First-principles data

* rhombohedral ZnInGaO₄ in R3m, rhombohedral, Li_Zn defect, best-case growth conditions for incorporation, μ_Li = -2.91 eV and μ_Zn = -2.18 eV with the elemental standard states as zero: r2SCAN with HSE06 band edges + a polaron self-interaction correction (remark: not checked against measurements) charge-state 0 formation energy (E_F at the VB maximum) 2.18 eV
* gas-phase dissociative ionization e⁻ + TiCp(NH2)2 → TiCp(NH2) + NH2⁺ + 2 e⁻: PBE0-D3(BJ)//ωB97X-D3(BJ) (remark: not checked against measurements) 0 K thermochemical threshold energy 14.87 eV
* reaction PH* → H* + P* on Ni/Si-terminated NiSi(010) (axes b < a < c): harmonic transition-state theory on optB88-vdW//rev-vdW-DF2 (remark: the same calculation in rev-vdW-DF2 missed its lab check on barriers) log10 of the rate constant of the forward reaction in s⁻¹ at 200 °C 11.9, log10 of the rate constant of the forward reaction in s⁻¹ at 300 °C 12.1, log10 of the rate constant of the forward reaction in s⁻¹ at 400 °C 12.3, base-10 logarithm of the per-site reverse rate constant in s⁻¹ at 300 °C and unit coverages 7.8
* W(110) with 0.9×10¹⁴ F/cm² on its terrace, etch step *WO2 + *F → WO2F(g) (the W is an adatom, and takes F from the terrace), surface area of 1.13 nm² per cell: r2SCAN+rVV10 zero-point correction to the activation barrier -0.01 eV
* SrPt2As2 in P21/c, r2SCAN structure, axes b < c < a: r2SCAN with spin–orbit coupling + Boltzmann transport with a constant relaxation time (remark: the same calculation in r2SCAN missed its lab check on Hall coefficients for a constant mean free path; a component's sign depends on the scattering that is assumed; so anisotropic that a polycrystal's value can lie far from the mean) ordinary Hall effect (OHE) coefficient averaged over orientations at 295 K (weak field, negative for electrons) 7.29 ×10⁻¹⁰ m³/C
* low-cristobalite SiO₂(101) carrying 4.9 single silanol (≡Si–OH) sites per nm², etch step (*O)3Si(NH2) + HCl(g) → (*O)3SiCl + NH3(g) (HCl replacing NH2), simulation cell of 1.63 nm²: r2SCAN+rVV10 (remark: a lower adsorbed state, with the proton already passed, may exist) ΔE_ZPE of adsorption into the pre-reaction state 0.06 eV
* beta-Si₃N₄ in P6₃/m, hexagonal, V_N–C_N pair, charge +1, spin 1/2, on the N site with 3 Si at a mean 1.74 Å and the N site with 3 Si at a mean 1.74 Å, about C1 symmetry, nucleus: Si with 4 N at 1.72 to 1.75 Å, 4.47 Å from the atom with the most spin: PBEsol on HSE06 geometries (remark: this charge is never the stable one) Voronoi atomic spin population ρ 0.003 electrons
* Pt(CH₃)₂(CO)₂ on the Si-terminated PtSi(011) surface (axes b < a < c): rev-vdW-DF2 (remark: this method missed its lab check) E_ads (negative if bound) -1.35 eV, formation energy ΔE_f with respect to solid platinum and gaseous CH₄, H₂O and H₂ 4.94 eV
* an adatom of O on free-standing monolayer ZrNCl (β): rev-vdW-DF2 (remark: the same atoms are lower as another defect; one charge is never the lowest in HSE06 (negative U); such values missed their lab check) ε(-/0) − E_v 2.03 eV, E_c − ε(-/0) -0.12 eV, Fermi-level position of the 0/-1 charge-state transition, with the vacuum level as zero -4.84 eV
* clean (110) facet of Mo, reaction Hacac → C5H7O2* + H* (by C-H scission; Hacac = acetylacetone (enol)), A = 1.12 nm² per cell: optB88-vdW//r2SCAN+rVV10 (remark: not checked against measurements) reaction energy from the separated reactants to the adsorbed products, with the surface annealed -3.00 eV
* the gas-phase abstraction Al(C2H5)3 + CH3 → Al(CH3CH)(C2H5)2 + CH4: ωB97X-D3(BJ) charge on Al in the first product from Hirshfeld population analysis 0.53 e, length of the newly formed C–H bond in the second product 1.10 angstrom, MBO of the newly formed C–H bond in product 2 1.00, Hirshfeld charge on C in the second product -0.17 e
* first intermediate in the aqueous cleavage of the Si-N bond of Si(NHSiH3)2(OH)-NHSiH3 (a cluster model of silicon nitride) by HF with H3PO4, 3 further explicit waters, etchant at 1 mol/L, its parts already together, associative path; at this point: adduct: B3LYP-D4/C-PCM silicon–nitrogen separation along the bond to the leaving group 1.752 angstrom
* H/Ru₂Al₃(110), Os₂Al₃-type substrate, one adsorbed H atom per cell, surface cell area 155 Å²: r2SCAN + Boltzmann transport (remark: this method missed its lab check on pure metals) surface diffuseness 1 − p (0 = fully specular) 0.560, direction-averaged (ρ − ρ_bulk)·d per surface of a thick film 28.55 μΩ cm nm, resistivity increase due to surface scattering times film thickness, per surface, for thick films carrying current along [1-10] 19.68 μΩ cm nm, resistivity increase due to surface scattering times film thickness, per surface, for thick films carrying current along [001] 37.41 μΩ cm nm, diffuse-scattering cross-section of a single defect 22.0 Å², added resistivity × thickness versus the clean surface, scaled to one defect per nm² 11.22 μΩ cm nm
* Ru, crystal structure from r2SCAN: PBEsol resistivity–mean free path product for transport along a, constant-λ approximation 5.17 ×10⁻¹⁶ Ω m², ρ₀λ product along c (constant mean free path approximation) 3.82 ×10⁻¹⁶ Ω m², resistivity-mean free path product ρλ in the constant-λ approximation (from the orientationally averaged conductivity) 4.62 ×10⁻¹⁶ Ω m²
* GaN, V_Ga–Sn_Ga pair, total spin moment of 1 μB in the -1 charge state and 0 μB in the -2 charge state: r2SCAN (remark: such barriers missed their lab check, and real ones can be far lower) height of the crossing point above the initial-state minimum in the configuration coordinate diagram, electron capture at q = -1 0.07 eV, Marcus activation energy for electron capture by the defect in charge state -1 0.13 eV, Marcus barrier for hole capture in charge state -2 0.54 eV
* bare Mo(110) versus amorphous SiO2 with 4.1 OH per nm², initial uptake of MoCl5 after the inhibitor tris(dimethylamino)(methyl)silane (100 Pa; a layer with a one-molecule gap in each cell wherever it stays), precursor at 10 Pa: transition-state theory on optB88-vdW//r2SCAN+rVV10 (no better than guessing on published processes) (remark: r2SCAN+rVV10 missed its lab check on sticking probabilities; first steps on ideal surfaces, not a film's selectivity; one patch of a glass that a learned potential made; the slab has a lower form; this approach missed its lab check on selectivity; uptake on Mo(110) may be too high; uptake on SiO2 is rough) log10 of the ratio of the uptake rate on Mo(110) to that on SiO₂ at 250 °C 0.0, log10 of the ratio of the uptake rate on Mo(110) to that on SiO₂ at 400 °C 0.3